optB88-vdW//rev-vdW-DF2 run on the reaction Ta(NH2)Cl4* → TaCl4* + NH2* on N-terminated ε-TaN(10-11) (remark: the same calculation in rev-vdW-DF2 missed its lab check; a bond is so stretched that an adsorbate may be little more than its pieces) finished: activation energy from the adsorbed reactant = 0.23 eV
r²SCAN+rVV10//rev-vdW-DF2 run on NO(a) → N(a) + O(a) dissociation step on the Al-terminated Al₃Ti(110) facet (remark: the same calculation in rev-vdW-DF2 missed its lab check) finished: activation energy from the adsorbed reactant = 0.12 eV
RPBE//rev-vdW-DF2 run on reaction Ti(C₆H₆)₂* → Ti(C₆H₆)* + C₆H₆* on Al-terminated γ-TiAl(110) (remark: may include the slab's own magnetism; the saddle is mainly another motion than the bond's breaking; the reactant is unbound in this method, so this means little) finished: activation energy from the adsorbed reactant = 1.28 eV
r²SCAN+rVV10//rev-vdW-DF2 run on C6* chain cleavage to CCCC* and C2* over Al/Ir-terminated IrAl(110), chain-C6: a chain of bare carbon atoms (remark: the same calculation in rev-vdW-DF2 missed its lab check) finished: activation energy from the adsorbed reactant = 1.15 eV
RPBE//rev-vdW-DF2 run on CCCHCHCHCC* → CHCHCC* + CHCC* on Mo(110) finished: activation energy from the adsorbed reactant = 1.23 eV
r²SCAN+rVV10//rev-vdW-DF2 run on the reaction SiH2OCH(CH3)2* → SiHOCH(CH3)2* + H* on Si-terminated C54-TiSi2(111) (remark: the same calculation in rev-vdW-DF2 missed its lab check) finished: activation energy from the adsorbed reactant = 0.37 eV
rev-vdW-DF2 run on reaction Ti(CH3CH(CH3)O)3N* → Ti(CH3CH(CH3)O)3* + N* on N/Ti-terminated TiN(100) (remark: this method missed its lab check; the saddle has no imaginary mode on a rigid slab) finished: activation energy from the adsorbed reactant = 2.35 eV
optB88-vdW//rev-vdW-DF2 run on decomposition of adsorbed SiH₂N(C(CH₃)(NCH₃))(CH₃) to adsorbed SiHN(C(CH₃)(NCH₃))(CH₃) and adsorbed H over Ni-terminated δ-Ni₂Si(100) (indexed with b < a < c) (remark: the same calculation in rev-vdW-DF2 missed its lab check) finished: activation energy from the adsorbed reactant = 0.38 eV
RPBE//rev-vdW-DF2 run on surface reaction AlH₃_ads → AlH₂_ads + H_ads on single-crystal W(110) finished: activation energy from the adsorbed reactant = 0.04 eV, saddle-point energy with respect to the gaseous reactant = -3.01 eV
rev-vdW-DF2 run on dissociation of adsorbed CH₃Cl into CH₃* and Cl* on Al-terminated Al₃Ta(110) (remark: this method missed its lab check) finished: activation energy from the adsorbed reactant = 0.61 eV, saddle-point energy with respect to the gaseous reactant = 0.26 eV
rev-vdW-DF2 run on SiBr₂Cl₂(ads) → SiBr₂Cl(ads) + Cl(ads) on Si-terminated tetragonal MoSi₂(112) (remark: this method missed its lab check) finished: activation energy from the adsorbed reactant = 0.67 eV, saddle-point energy with respect to the gaseous reactant = 0.18 eV
RPBE//rev-vdW-DF2 run on dissociation of adsorbed SiCl₂F into SiCl₂* and F* on Si-terminated TaSi₂(101̄2) (remark: the saddle has no imaginary mode on a rigid slab) finished: activation energy from the adsorbed reactant = 0.24 eV
RPBE//rev-vdW-DF2 run on reaction Ru(dmpd)2* → Ru(dmpd)* + dmpd* on Ru(10-15), dmpd: 2,4-dimethylpentadienyl (remark: DFT didn't follow the whole path) finished: activation energy from the adsorbed reactant = 0.14 eV, saddle-point energy with respect to the gaseous reactant = -1.14 eV
rev-vdW-DF2 run on TiSi(210) surface reaction SiHBr₃* → SiBr₃* + H* (Si-terminated slab, cell edges b < c < a) (remark: this method missed its lab check; it probably has a faster way to split) finished: activation energy from the adsorbed reactant = 0.01 eV, saddle-point energy with respect to the gaseous reactant = -1.79 eV
RPBE//rev-vdW-DF2 run on surface reaction AlF₂_ads → AlF_ads + F_ads on single-crystal Rh(111) finished: activation energy from the adsorbed reactant = 1.26 eV
RPBE//rev-vdW-DF2 run on decomposition step of surface-bound cyclic CH₂CH₂CH₂CHCH to cyclic CH₂CH₂CHCHCH plus adsorbed H on Al/Ni-terminated NiAl(110) (remark: the reactant is unbound in this method, so this means little) finished: activation energy from the adsorbed reactant = 1.50 eV